{"formula": "Sn2In2AuSb", "sg": "R-3m", "xc": "PBEsol", "phonon-limited resistivity at 300 K [μΩ cm]": 22}
{"formula": "GeBr4", "sg": "I-42m", "xc": "HSE06+D3", "calculated band gap [eV]": 4.4}